crystal	symmetry	system	method	remark	result
Ba2Cu4AsSb3	C222	Cd dopant on a Sb site (CdSb) (4-fold site), 1 of 9 replaced	PBEsol	-	energy of substitution 0.69 eV
Ca8Y	I4/mmm	-	SevenNet-0 (machine-learned potential)	-	bulk modulus K 18 GPa
matlockite-type BaFI	-	-	PBEsol	-	calculated largest gap near E_F 3.739 eV; calculated energy separation between the highest filled and lowest empty states 3.739 eV
Au6Ag2Ge	Cmmm	-	HISS	-	near-Fermi-level density of states (DOS, window half-width ≈ 0.2 eV) 0.249 states/eV per atom
PdNiTe	Pnma	(010) surface, 5.6 Å thick	r2SCAN	-	mean nearest-neighbor separation 2.531 angstrom; film thickness (nucleus to nucleus) 4.112 angstrom; separation of the closest pair of atoms 2.452 angstrom
Sr3Pd4Bi2Sb2	P-3m1	Sn dopant on a Sb site (SnSb), dopant: Sn, 16.7%	PBEsol	-	near-Fermi-level density of states (DOS, window half-width ≈ 0.4 eV) 0.410 states/eV per atom
copper trifluoride (CuF3)	-	neutral F monovacancy (VF) in a sheet, 32-atom simulation cell	PBEsol	doubtful: two programs disagree under PBEsol	net spin magnetization integrated over the cell 15 Bohr magnetons; maximum local spin moment 1.098 Bohr magnetons
L21 VNi2Al	-	Hg dopant on an Al site (Hg(Al)), 1 of 8 replaced	HSE06	-	near-Fermi-level density of states (DOS, window half-width ≈ 0.4 eV) 0.551 states/eV per atom
Lu2Cu2O5	C2/m	-	r2SCAN	-	formation energy from the elements -2.40 eV per atom
In2GaAlS6	C2/c	(110) surface, 8.3 Å thick	r2SCAN	-	IP 6.43 eV
CoAu2Cu3Sn6	P3m1	neutral Au monovacancy (VAu) (next to 1 Co, 1 Cu and 6 Sn), supercell size: 36 atoms, reference: pure elements	r2SCAN+SOC	doubtful: it includes the strain energy of another functional's geometry	E_f 1.24 eV
PtNi2CuAl4	P4mm	(110) surface, 6.2 Å film	MACE-MPA-0 (machine-learned potential)	-	surface energy σ 1.23 J m⁻²